Within PBEsol, antipolar Pbca-ZrO2 with 3.12% O-site vacancies that are not charge-compensated (in its most stable orientation for a coherent match to the (111) plane of the polar polymorph under -2% biaxial strain, Zr32O62 supercell) (remark: not checked against measurements) is found to have a calculated band gap (counting any defect levels) of 0.99 eV. Zn and Si co-doped wurtzite Al0.75Sc0.25N (4.17% and 4.17% of cation sites, respectively) (σ = 0, single SQS configuration, Al32Sc12Si2Zn2N48) was studied in HSE06 on r2SCAN+rVV10 geometries (remark: this method missed its lab check), where its calculated band gap (counting any defect levels) equals 4.23 eV. Ruddlesden-Popper Sr5Ti4O13 with 1 Zr for Ti in 2 formula units (stress-free, space group C2) was studied in HSE06 on r2SCAN+rVV10 geometries (remark: not checked against measurements), where its calculated band gap equals 3.37 eV. monoclinic (P21/c) HfO2 with Al on 6.25% of the cation sites, Gd on 6.25% of the cation sites and compensating vacancies on 3.12% of the O sites (stress-free, one quasi-random Hf28Al2Gd2O62 cell) was studied in HSE06 (remark: not checked against measurements; 4f levels left out), where its calculated band gap (counting any defect levels) equals 5.46 eV. HfO2, tetragonal, S.G. P42/nmc, cation sites 3.12% Ca and 6.25% Ta (σ = 0, single SQS configuration, Hf29Ta2CaO64) was studied in HSE06 on r2SCAN+rVV10 geometries (remark: not checked against measurements; the tetragonal cell is distorted, and is tetragonal only on average), where its calculated band gap (counting any defect levels) equals 5.43 eV. rs-GaN with 25 cation% Mg and 25 cation% Ge (σ = 0, single SQS configuration, Ga24Mg12Ge12N48) was studied in r2SCAN+rVV10 (remark: the same calculation in HSE06 missed its lab check), where its calculated band gap (counting any defect levels) equals 1.73 eV. Within HSE06 on r2SCAN+rVV10 geometries, an antiparallel bilayer of MoGe2N4 in AbBcBbA CbBaBbC stacking (stacking written from the bottom layer up, anion sites capitalized) (remark: not checked against measurements) is found to have a calculated band gap of 1.37 eV. zincblende ZnO with 4.17% Al and 2.08% charge-compensating vacancies on the cation sublattice (σ = 0, single SQS configuration, Zn45Al2O48) was studied in HSE06 on r2SCAN+rVV10 geometries (remark: this method missed its lab check), where its calculated band gap (counting any defect levels) equals 2.30 eV. P21/c Hf0.5Zr0.5O2 co-doped with 6.25% Al on the cation sublattice and 3.12% F on the anion sublattice (σ = 0, single SQS configuration, Hf15Zr15Al2O62F2) was studied in HSE06 on r2SCAN+rVV10 geometries (remark: not checked against measurements), where its calculated band gap (counting any defect levels) equals 5.46 eV. Within HSE06 on r2SCAN+rVV10 geometries, wurtzite Zn0.67Mg0.33O with Si on 2.08% of the cation sites and compensating vacancies on 2.08% of the cation sites (stress-free, one quasi-random Zn30Mg16SiO48 cell) (remark: this method missed its lab check) is found to have a calculated band gap (counting any defect levels) of 2.75 eV. a bilayer of BiTeBr (Te-Bi-Br from the bottom) in AbC AcB stacking (stacking written from the bottom layer up, anion sites capitalized) was studied in HSE06 on r2SCAN+rVV10 geometries (remark: not checked against measurements), where its calculated band gap equals 1.45 eV. europium-doped Hf0.5Zr0.5O2 in the polar Pca2_1 phase, Eu on 6.25% of cation sites with compensating V_O on 1.56% of O sites (zero external stress, single Hf15Zr15Eu2O63 SQS cell, concerted ferroelectric switching via tetragonal geometry) was studied in HSE06 on r2SCAN+rVV10 geometries (remark: the tetragonal structure is distorted; 4f levels left out), where its calculated band gap (at the transition state) equals 5.23 eV.